Simulation summary

Hf2CH in R-3m, (11-20) facet, 4.9 Å thick film
functional: GGA-PBEsol
work function: 3.5 eV

Nb2GaC MAX phase in P63/mmc, neutral C vacancy, 32-atom cell, from the pure elements
functional: MACE-MPA-0 (machine-learned potential)
defect formation energy: 2.4 eV

BaMn2Sb2 in I4/mmm, strontium on the barium site, substituted fraction x = 1/5
functional: GGA-PBEsol
largest spin moment on one atom: 3.519 μB

CoGePtSi in Pmc21, (010) facet, 6.0 Å thick film
functional: r²SCAN
density of states within about 0.2 eV of the Fermi level: 0.514 states/eV per atom